Calculated properties

At the HSE06 level, InV2O6 (C2/m) shows a total magnetic moment per atom of 0.1 Bohr magnetons per atom. At the PBEsol level, UYO4 (P4/mmm) (+2.4% biaxial strain in the (001) plane) shows a total magnetic moment per atom of 0.2 Bohr magnetons per atom. According to OFR2, AuCeOS (Cmme) (+5.4% shear strain between [010] and [001]) (remark: doubtful: the cells may be in different spin or electronic states, so their differences needn't come from the stated change) has a total magnetic moment per atom of 0.2 Bohr magnetons per atom. According to HISS, MnUBa2S6 (Fm-3m) (+1.5% uniaxial strain along [110], other dimensions held) has a total magnetic moment per atom of 0.5 Bohr magnetons per atom.